DFT results

Compound  Space group  Case  Method  Surface energy [J/m²]
rhombohedral GaMgNiSr  R3m, #160  (11-20) surface, 8.5 Å film  SevenNet-l3i5 (machine-learned potential)  0.59